With r²SCAN, we obtain for Hf4Ga2CN in P-3m1, #164 (at the lattice parameters of Ti4Ga2CN) a basal-plane ρe-ph at 300 K of 17.25 μΩ-cm, a ρc (phonon-limited, 300 K) of 20.07 μΩ-cm, an electron-phonon coupling constant λ of 0.287 and an electronic mean free path ℓ at 300 K of 9.306 nm.